Calculated properties

crystal, case, functional, remark, log10 of the uptake rate on Ru(0001) over that on H-terminated SiC (150 °C), log10 of the uptake rate on Ru(0001) over that on H-terminated SiC (250 °C), log10 of the uptake rate on Ru(0001) over that on H-terminated SiC (350 °C)
"bare Ru(0001) versus 4H-SiC(0001), with one H on each top Si atom", "initial uptake of bis(ethylcyclopentadienyl)ruthenium with no inhibitor, precursor at 10 Pa", transition-state theory on r2SCAN+rVV10 (no better than guessing on published processes), "this method missed its lab check on sticking probabilities; first steps on ideal surfaces, not a film's selectivity; this approach missed its lab check on selectivity; uptake on H-terminated SiC is rough; uptake on Ru(0001) may be too high", 38.4, 31.9, 27.5